DFT results

Crystal; Symmetry; System; Method; Remark; Result
diffusion of the interstitial C in bulk NiSi2; -; -; RPBE; the same calculation in r2SCAN missed its lab check; migration energy barrier 0.45 eV
diffusion of the pair of substitutional Zr and a vacancy on Al sites along the Σ5 (310)[001] symmetric tilt grain boundary in CsCl-type IrAl; -; -; DFT-PBEsol; not checked against measurements; ΔEm ([001]) 3.30 eV
V₂N; P-31m; vacancy-mediated migration of In, on V's site, paired with a vacancy of V; PBEsol on r²SCAN geometries; "not checked against measurements; activation energies built on it missed their lab check"; "migration barrier Em (∥ [001]) 3.21 eV; upper bound on the barrier to 3D long-range migration, Em 3.25 eV; highest saddle-point energy for solute jumps, relative to the most stable solute–vacancy pair 3.20 eV"
IrO₂; P4₂/mnm; Moᵢ diffusion; DFT (r2SCAN); not checked against measurements; "migration barrier Em (∥ [001]) 0.43 eV; 3D migration barrier 1.43 eV; highest saddle-point energy along the Mo diffusion path relative to bulk Mo 2.49 eV"
Ni₂Si; Pnma; vacancy-mediated migration of Ca, on Ni's site, paired with a vacancy of Ni, axes b < a < c; optB86b-vdW on r²SCAN geometries; "not checked against measurements; an upper bound; activation energies built on it missed their lab check"; "migration barrier Em (∥ [100]) 1.64 eV; upper bound on the barrier to 3D long-range migration, Em 1.86 eV"
NbSi2; P6222; Mo migration by the vacancy mechanism, on Nb's site, paired with a vacancy of Nb; DFT (r2SCAN); "not checked against measurements; an upper bound; activation energies built on it missed their lab check"; "migration barrier Em (∥ [001]) 5.20 eV; upper bound on the barrier to 3D long-range migration, Em 5.30 eV; highest saddle-point energy for solute jumps, relative to the most stable solute–vacancy pair 5.17 eV"
GaAs; -; Arᵢ diffusion, path: the lowest for long-range travel, charge 0; hybrid DFT (HSE06); -; Em 1.03 eV
Mo₂C; Pbcn; Geᵢ diffusion, axes a < c < b; DFT (r2SCAN); not checked against measurements; "migration barrier Em (∥ [001]) 1.13 eV; 3D migration barrier 2.13 eV; highest saddle-point energy along the Ge diffusion path relative to bulk Ge 6.02 eV"
Mo₃Al; Pm-3n; vacancy-mediated migration of vanadium, on Mo's site, paired with a vacancy of Mo; RPBE on r²SCAN geometries; "not checked against measurements; an upper bound; activation energies built on it missed their lab check"; "3D migration barrier 3.05 eV; highest saddle-point energy for solute jumps, relative to the most stable solute–vacancy pair 2.84 eV"
TiSi; Pnma; Nbᵢ diffusion, axes b < c < a; DFT (r2SCAN); "not checked against measurements; a lower path may be missing"; "migration energy in the (100) plane 1.59 eV; 3D migration barrier 1.63 eV; highest saddle-point energy along the Nb diffusion path relative to bulk Nb 6.90 eV; interstitial migration energy Em along a path that never takes a substitutional site 0.84 eV"
cubic BAs; F-43m; Hf migration by the interstitial mechanism, path: the lowest for long-range travel, charge +2; hybrid DFT (HSE06); not checked against measurements; "Em 2.45 eV; migration volume (positive if pressure raises the barrier) 3.0 Å^3; lowest slope of migration energy vs. tensile biaxial strain in the (001) plane among hop orientations -67 meV/%; maximum ∂Em/∂ε_biax over orientations, (001) plane, tensile strain positive 10 meV/%; lower limit over orientations of the slope of hopping barrier versus tensile strain, uniaxial loading along [110] -215 meV/%; largest (most positive) strain coefficient of the migration energy among orientations, under uniaxial tension along [110] 149 meV/%"
diffusion of the interstitial B along the Σ5 (310)[001] symmetric tilt grain boundary in fluorite CoSi2; -; -; DFT-PBEsol; "not checked against measurements; a path might leave an antisite behind"; "ΔEm ([001]) 1.64 eV; ΔEm ([1-30]) 1.99 eV"
NbC; Fm-3m; vacancy-mediated migration of Ag, on C's site, paired with a vacancy of C; RPBE on r²SCAN geometries; "not checked against measurements; the ideal crystal is unstable in this method; activation energies built on it missed their lab check"; "3D migration barrier 2.91 eV; highest saddle-point energy for solute jumps, relative to the most stable solute–vacancy pair 2.75 eV"
Ti₂AlC; P6₃/mmc; Inᵢ diffusion; DFT (r2SCAN); not checked against measurements; "migration energy in the (001) plane 0.78 eV; upper bound on the barrier to 3D long-range migration, Em 9.51 eV; highest saddle-point energy along the In diffusion path relative to bulk In 1.58 eV"
MoC; P-6m2; vacancy-mediated migration of Ti, on Mo's site, paired with a vacancy of Mo; optB86b-vdW on r²SCAN geometries; "not checked against measurements; activation energies built on it missed their lab check"; "migration energy in the (001) plane 3.05 eV; upper bound on the barrier to 3D long-range migration, Em 3.33 eV; highest saddle-point energy for solute jumps, relative to the most stable solute–vacancy pair 1.81 eV"
CaF₂; Fm-3m; Cuᵢ diffusion, path: the lowest for long-range travel, charge +2; DFT (r2SCAN); not checked against measurements; Em 2.06 eV
W; Im-3m; vacancy-mediated migration of La, on W's site, paired with a vacancy of W; RPBE on r²SCAN geometries; not checked against measurements; "3D migration barrier 2.70 eV; highest saddle-point energy for solute jumps, relative to the most stable solute–vacancy pair 2.70 eV"
OsAl; Pm-3m; vacancy-mediated migration of Zn, on Os's site, paired with a vacancy of Os; PBEsol on r²SCAN geometries; "not checked against measurements; an upper bound; activation energies built on it missed their lab check"; "3D migration barrier 3.14 eV; highest saddle-point energy for solute jumps, relative to the most stable solute–vacancy pair 2.11 eV"
diffusion of the interstitial H along the coincidence interface of Al3Sc(111) with Si-terminated 3C-SiC(111); -; matched at 4:13 surface cells, rotated by 13.9°, SiC strained by 4.1% and 4.1%; DFT (r2SCAN); "this method missed its lab check; an idealized interface"; "ΔEm ([10-1]) 0.80 eV; ΔEm ([-12-1]) 0.80 eV; lowest-direction migration energy relative to bulk 0.65 eV; migration barrier in the easiest direction minus the bulk's, plus the segregation energy -0.32 eV"
WSi₂; I4/mmm; Gaᵢ diffusion; DFT (r2SCAN); "not checked against measurements; a lower, disordered structure isn't counted"; "migration energy in the (001) plane 0.48 eV; 3D migration barrier 2.96 eV"
TiSi2; Cmcm; Be migration by the vacancy mechanism, on Si's site, paired with a vacancy of Si, axes a < c < b; DFT (r2SCAN); "not checked against measurements; activation energies built on it missed their lab check"; "migration energy in the (010) plane 1.20 eV; upper bound on the barrier to 3D long-range migration, Em 1.82 eV; highest saddle-point energy for solute jumps, relative to the most stable solute–vacancy pair 1.20 eV"
RuTi; Pm-3m; vacancy-mediated migration of Cr, on Ti's site, paired with a vacancy of Ti; PBEsol on r²SCAN geometries; "not checked against measurements; an upper bound; activation energies built on it missed their lab check"; "3D migration barrier 2.76 eV; highest saddle-point energy for solute jumps, relative to the most stable solute–vacancy pair 2.76 eV"
RhAl; Pm-3m; vacancy-mediated migration of Cr, on Al's site, paired with a vacancy of Al; optB86b-vdW on r²SCAN geometries; "not checked against measurements; activation energies built on it missed their lab check"; "3D migration barrier 2.83 eV; highest saddle-point energy for solute jumps, relative to the most stable solute–vacancy pair 2.83 eV"
diffusion of the interstitial Al along the Σ5 (210)[001] symmetric tilt grain boundary in rock-salt TiN; -; -; DFT (r2SCAN); "not checked against measurements; a path might leave an antisite behind"; "ΔEm ([1-20]) 3.98 eV; lowest-direction migration energy relative to bulk -1.37 eV; migration barrier in the easiest direction minus the bulk's, plus the segregation energy -8.72 eV"
Al3Sc; Pm-3m; Hf migration by the vacancy mechanism, starting from Hf on Al's site and a vacancy of Al, whose lowest pair has Hf moved to Sc's site; optB86b-vdW on r²SCAN geometries; "not checked against measurements; an upper bound; activation energies built on it missed their lab check"; "3D migration barrier 1.26 eV; highest saddle-point energy for solute jumps, relative to the most stable solute–vacancy pair 0.82 eV"
o-HfO₂; Pca2₁; Crᵢ diffusion, path: the lowest for long-range travel along one line, charge 0; DFT (r2SCAN); "a change of spin could lower the barrier; not checked against measurements"; "Em 2.31 eV; migration volume (positive if pressure raises the barrier) 5.7 Å^3"
AlAs; -; Heᵢ diffusion, path: the lowest for long-range travel, charge 0; DFT-PBEsol; not checked against measurements; "Em 0.66 eV; migration volume (positive if pressure raises the barrier) 2.7 Å^3; biaxial strain sensitivity of the activation energy for migration, (001) plane, tension positive -12 meV/%; lower limit over orientations of the slope of hopping barrier versus tensile strain, uniaxial loading along [110] -22 meV/%; largest (most positive) strain coefficient of the migration energy among orientations, under uniaxial tension along [110] 10 meV/%"
V2AlC; P63/mmc; Cd migration by the interstitial mechanism; PBEsol on r²SCAN geometries; not checked against measurements; "migration energy in the (001) plane 0.21 eV; upper bound on the barrier to 3D long-range migration, Em 7.94 eV; highest saddle-point energy along the Cd diffusion path relative to bulk Cd 4.83 eV"
Ta₄N₃; I4/mmm; Wᵢ diffusion, vacancy-ordered rock-salt structure; DFT (r2SCAN); "not checked against measurements; the ideal crystal is unstable in this method"; "migration energy in the (001) plane 2.45 eV; 3D migration barrier 2.70 eV; highest saddle-point energy along the W diffusion path relative to bulk W 11.68 eV"
W₂C; P-31m; vacancy-mediated migration of vanadium, on W's site, paired with a vacancy of W; optB86b-vdW on r²SCAN geometries; "not checked against measurements; activation energies built on it missed their lab check"; "migration barrier Em (∥ [001]) 2.52 eV; upper bound on the barrier to 3D long-range migration, Em 2.70 eV; highest saddle-point energy for solute jumps, relative to the most stable solute–vacancy pair 2.19 eV"
Ti3SiC2; P63/mmc; Mg migration by the vacancy mechanism, on Si's site, paired with a vacancy of Si; optB86b-vdW on r²SCAN geometries; "not checked against measurements; activation energies built on it missed their lab check"; "migration energy in the (001) plane 1.08 eV; highest saddle-point energy for solute jumps, relative to the most stable solute–vacancy pair 1.08 eV"
diffusion of the pair of substitutional Cl and a vacancy on Ru sites along the Σ5 (310)[001] symmetric tilt grain boundary in CsCl-type RuAl; -; -; DFT (r2SCAN); not checked against measurements; ΔEm ([001]) 1.63 eV